{"formula": "Li3PSe4", "sg": "No. 31", "xc": "DFT-PBE", "cell volume per atom [Å^3/atom]": 24}
{"formula": "Li6PdI8", "sg": "No. 225", "xc": "r2SCAN+rVV10", "cell volume per atom [Å^3/atom]": 28}
{"formula": "BiPt2TeBr2", "sg": "No. 47", "xc": "r2SCAN+rVV10", "net spin moment [Bohr magnetons per atom]": 0.0}
{"formula": "Mn2GeSiTe6", "sg": "No. 146", "xc": "DFT-r2SCAN", "E_form [eV per atom]": -0.3}
{"formula": "K8Cu3O8", "sg": "No. 12", "xc": "DFT-r2SCAN", "E_form [eV per atom]": -1.1}
{"formula": "WCoB2", "sg": "No. 62", "xc": "DFT-r2SCAN", "maximum local moment m_max [μB]": 0.16, "magnetization [T]": 0.06, "magnitude of the spin polarisation P at the Fermi energy [%]": 12, "FM stabilisation energy against the most favourable competing order [meV per magnetic atom]": 0.0}
{"formula": "Pt2Au2S3", "sg": "No. 141", "xc": "DFT-HSE06", "theoretical direct gap E_g^dir [eV]": 2.13}
{"formula": "MnAlF5", "sg": "No. 63", "case": "double counting: following, kelvin: 600", "xc": "PBEsol+DMFT at 600 K", "magnetic-ion PDOS normalized to the total DOS at the poorer DMFT gap edge (0 when the gap is absent or determined by a wide band) [%]": 0.0, "DMFT lasting moment m averaged over the Mn sites [μB]": 4.9}
{"formula": "Ruddlesden–Popper Cs2SnI2Cl2", "xc": "HSEsol", "cell volume per atom [Å^3/atom]": 41}
{"formula": "BiTeI", "sg": "P3m1", "experiment": "optical gap 0.46 eV (E parallel to c, possibly direct transition); BiTeI (P-3m1): band gap 0.38 eV", "xc": "DFT-HSE06", "theoretical direct gap E_g^dir [eV]": 1.73, "theoretical electronic band gap E_g with SOC included [eV]": 0.44}
{"formula": "NaTe", "sg": "No. 229", "xc": "DFT-PBE", "theoretical direct gap E_g^dir [eV]": 1.61}
{"formula": "CaAlRuO5", "sg": "No. 15", "xc": "DFT-r2SCAN", "maximum local moment m_max [μB]": 1.46, "magnetization [T]": 0.00, "FM stabilisation energy against the most favourable competing order [meV per magnetic atom]": -116}
{"formula": "LiNi2AlO4", "sg": "Cmmm", "xc": "PBE+U", "net spin moment [Bohr magnetons per atom]": 0.0}
{"formula": "KMn2O4", "sg": "No. 11", "xc": "r2SCAN+U", "crystal density [g cm⁻³]": 3.73, "energy above the convex hull of competing phases [meV/atom]": -50}
{"formula": "spinel CdRh2O4", "xc": "DFT-r2SCAN", "crystal density [g cm⁻³]": 7.46, "energy above the convex hull of competing phases [meV/atom]": -53, "cohesive energy [eV per atom]": 4.36}
{"formula": "NbOF3", "sg": "No. 79", "xc": "DFT-HSE06", "theoretical band gap E_g [eV]": 5.8}